First-principles data

| Formula | Space group | Case | Method | Calculated minimum direct band gap [eV] |
|---|---|---|---|---|
| O7Y2Zr2 (010) | C2/m | 4.7 Å film | HSE06 | 4.576 |